Computed values

At the DFT-r2SCAN level, an IrTe2(2 0 1) slab (space group C2/m) shows a surface formation energy of 0.60 J/m2.
According to r2SCAN+rVV10, the neutral Zn vacancy (V_{Zn}) in Ag2ZnSnTe3S (space group Cm) (Zn-rich) has an energy of formation of 1.68 eV.